crystal	case	functional	remark	a<sub>iso</sub>(²⁷Al) [MHz]	axial hyperfine coupling constant b of ²⁷Al with A∥ = a + 2b [MHz]
corundum (Al<sub>2</sub>O<sub>3</sub>)	H<sub>i</sub>–F<sub>O</sub> center, charge +1, spin 1/2, about C1 symmetry, nucleus: Al with 5 O at 1.86 to 1.95 Å, 1 H at 1.93 Å and 1 F at 2.03 Å, 1.93 Å from the atom with the most spin	DD-PBE0 on HSE06 geometries	this charge is never the stable one; the isotropic part lacks core polarization	-22.1	3.90
wurtzite AlN	N<sub>Al</sub>, charge -1, spin 1/2, about Cs symmetry, nucleus: Al with 4 N at 1.86 to 1.90 Å, 5.4 Å from the atom with the most spin, mean of 2 alike	r2SCAN on HSE06 geometries	the isotropic part lacks core polarization	2.33	0.22